Computed values

HSE06 run on 2H-MoTe2 [P63/mmc], interstitial Pt (remark: this charge state isn't settled) finished: distance from the Pt atom to its nearest neighbour, Te (charge +1) = 2.51 Å
LC-ωPBE-D3(BJ)/SMD//B3LYP-D4 run on Si-H bond breaking by aqueous OH⁻ etchant on silicon (Si(SiH3)3-H cluster model), no extra explicit H2O, [etchant] = 1 M, associative mechanism (remark: this method missed its lab check; the change with temperature is unreliable; with so few waters the barrier may be far off) finished: log10 of the Eyring rate per bond in s⁻¹ (80 °C, 1 mol/L of etchant) = 6.6
r2SCAN+rVV10 run on a-GeSe2, reaction Se-Se + HCl → Se-Cl + H-Se of one molecule with one Se-Se bond, at one 2.4 Å bond picked for a low transition state, with the attacked Se bonded to 1 Ge and 1 Se, and the leaving Se to 1 Ge and 1 Se at an angle of 94° to the bond (remark: a learned potential made the glass; the highest of 2 saddles; rough, as the saddle's unstable mode wasn't resolved) finished: zero-point correction to the transition-state energy (relative to the free gas and the empty glass) = 0.03 eV
binary-encounter-Bethe (BEB) theory on G0W0 levels//ωB97X-D3(BJ) run on gaseous CBr3I, name: tribromoiodomethane (remark: not checked against measurements) finished: total electron-impact ionization cross section at 10 eV = 0.0404 Å², total electron-impact ionization cross section at 12 eV = 1.49 Å², total electron-impact ionization cross section at 15 eV = 4.91 Å², total electron-impact ionization cross section at 20 eV = 10.0 Å², total electron-impact ionization cross section at 30 eV = 16.0 Å², total electron-impact ionization cross section at 50 eV = 19.9 Å²
HSE06 on r2SCAN+rVV10 geometries run on a bilayer of α-In2Se3-type Al2Se3 (fourfold side up) on α-In2Se3-type Al2Se3 (fourfold side down) in AbBcA BaCcB stacking, sites lettered from the bottom, anions in capitals (remark: not checked against measurements) finished: mean electrostatic potential at the upper layer's atoms minus the lower's = 10.9 mV
r²SCAN run on a-In–Ga–Zn–O with cation ratio In:Ga:Zn = 3:2:1, Ga atom (neighbours O at 1.82, 1.83 and 1.88 Å; H at 1.67 Å; nearest metal Ga at 2.78 Å; 1.67 Å from the defect) at an O vacancy holding one H (charge -1; as H on metal; the missing O was bonded to 2 In and 2 Ga; nearest metals Ga at 1.7 Å, Ga at 1.9 Å, In at 2.9 Å, In at 3.4 Å and In at 3.4 Å) (remark: such values missed their lab check; a learned potential made the glass; it may ionize in a larger cell; metals trap two of the electrons, and in HSE06 such forms are almost never as stable as charge +1; includes a lasting rearrangement of the glass) finished: quadrupole coupling C_Q of ⁷¹Ga = -23.3 MHz, field-gradient asymmetry η = 0.60
RPBE on r2SCAN geometries run on cubic RuTi [Pm-3m], substitutional Sn impurity at the Ti site (Sn_Ti), chemical potentials bounded by the elemental phases or spontaneous vacancy formation, competing compounds not considered (remark: not checked against measurements) finished: solution energy (Ru-rich, Sn from bulk Sn) = -0.54 eV, solution energy (Ti-rich, Sn from bulk Sn) = 0.94 eV
PBEsol run on W(110) bearing 0.5 ML O at threefold hollow sites in a (2×1) arrangement, band of the antisymmetric deformation of CH3 bonded to Si (6 modes per cell) at the reacting site after the step SiMe3(NMe2) → SiMe3* + NMe2*, cell area 1.1 nm² (remark: such values missed their lab check in r2SCAN+rVV10; the product may have lower forms) finished: harmonic wavenumber (intensity-weighted mean) = 1381 cm-1
HSE06 run on cubic CaF2, substitutional La impurity at the Ca site (La_Ca), total magnetic moment 1 μB for q = 0 and 0 μB for q = -1, metastable configuration at q = 0 (remark: such values missed their lab check) finished: emission width at 0 K (hole capture at charge -1) = 0.56 eV
r2SCAN ΔSCF run on amorphous HfO2 between W(110) electrodes with 6.2 more O per nm², W atom (bonded to 1 H at 1.89 Å, 1 O at 2.33 Å and 6 W at 2.67 to 3.22 Å; bonded to the added H; in the electrode's outer plane) at H on O's site (1.3 Å outside the electrode's outer plane) in a stack (remark: atoms' shifts narrowly missed their lab check; one small model of the interface; the stack has a lower, rebuilt form) finished: core-level W 4f7/2 binding energy (from the Fermi level, calibrated to one measured line) = 31.12 eV, core-level W 4f binding-energy shift (relative to the mean line inside the electrode without the defect) = 0.04 eV
HSE06-D3(BJ)//r2SCAN+rVV10 run on hydroxylated α-Al2O3(0001), with 15.3 bridging OH per nm², reaction O-H* + SiI4 → O-SiI3* + HI (first ligand exchange), 1.37 nm² cell (remark: r2SCAN+rVV10 missed its lab check on barriers) finished: activation barrier (from the adsorbed state) = 1.23 eV, transition-state energy (relative to the separated reactants) = 0.32 eV, reverse barrier (from an intermediate) = 1.59 eV, overall barrier (largest rise from any state to a later one, desorption included) = 1.23 eV
PBEsol run on Gd-substituted Pbca HfO2 (antipolar orthorhombic), Gd/(all cations) = 6.25%, compensating O vacancy site fraction = 1.56%, εxx = εyy = +3% referred to the polar phase's (001) plane, this phase's own lowest-energy orientation, one SQS realization, Hf30Gd2O63 (remark: not checked against measurements) finished: energy relative to the polar Pca21 film = -24.4 meV per formula unit